Simulation summary

crystal	space group	measured	functional	result
La4PS3	I4/mmm, #139	-	r²SCAN	ρ_calc 5.43 g cm⁻³; energy relative to the most stable decomposition products 1 meV/atom; crystal binding energy relative to isolated atoms 5.81 eV atom⁻¹; density of states at the Fermi level 0.47 per eV per atom
Sr2PdSn6	Cmce, #64	-	r²SCAN	ρ_calc 6.42 g cm⁻³; energy relative to the most stable decomposition products 9 meV/atom; crystal binding energy relative to isolated atoms 3.55 eV atom⁻¹; density of states at the Fermi level 0.30 per eV per atom
KAuGa	P213, #198	-	r²SCAN	ρ_calc 5.98 g cm⁻³; energy relative to the most stable decomposition products 3 meV/atom; crystal binding energy relative to isolated atoms 2.72 eV atom⁻¹; density of states at the Fermi level 0.33 per eV per atom
LaTiGe3	P63/mmc, #194	-	r²SCAN	ρ_calc 6.58 g cm⁻³; energy relative to the most stable decomposition products -55 meV/atom; crystal binding energy relative to isolated atoms 4.83 eV atom⁻¹; density of states at the Fermi level 0.25 per eV per atom
o-Fe3B	-	Fe3B (tetragonal, I-4): density = 7.3 g/cm³ (theoretical density)	r²SCAN	ρ_calc 7.45 g cm⁻³; energy relative to the most stable decomposition products 21 meV/atom; crystal binding energy relative to isolated atoms 5.21 eV atom⁻¹; density of states at the Fermi level 0.43 per eV per atom
α-Ta5Si3	I4/mcm, #140	density = 13.06 g/cm³ (given as specific gravity)	r²SCAN	ρ_calc 13.01 g cm⁻³; crystal binding energy relative to isolated atoms 7.34 eV atom⁻¹; density of states at the Fermi level 0.417 per eV per atom
K3HSe2O8	C2/c, #15	-	r2SCAN+rVV10	ρ_calc 3.22 g cm⁻³; energy relative to the most stable decomposition products -7 meV/atom; crystal binding energy relative to isolated atoms 3.80 eV atom⁻¹
SrInGe	P4/nmm	-	r²SCAN	ρ_calc 5.35 g cm⁻³; energy relative to the most stable decomposition products 193 meV/atom; crystal binding energy relative to isolated atoms 3.10 eV atom⁻¹; density of states at the Fermi level 0.62 per eV per atom
ScTa2C3	Immm	-	r²SCAN	ρ_calc 10.77 g cm⁻³; energy relative to the most stable decomposition products -10 meV/atom; crystal binding energy relative to isolated atoms 7.93 eV atom⁻¹; density of states at the Fermi level 0.23 per eV per atom
InZr3N2	P63/mmc, #194	-	r²SCAN	ρ_calc 7.39 g cm⁻³; energy relative to the most stable decomposition products 26 meV/atom; crystal binding energy relative to isolated atoms 6.28 eV atom⁻¹; density of states at the Fermi level 0.48 per eV per atom
cubic BaPuO3	-	density = 8.52 g/cm³ (cubic)	r²SCAN	ρ_calc 8.41 g cm⁻³; energy relative to the most stable decomposition products 46 meV/atom; crystal binding energy relative to isolated atoms 6.05 eV atom⁻¹
Ti8N5	P-4m2, #115	-	r²SCAN	ρ_calc 5.02 g cm⁻³; energy relative to the most stable decomposition products 44 meV/atom; crystal binding energy relative to isolated atoms 6.31 eV atom⁻¹; density of states at the Fermi level 0.49 per eV per atom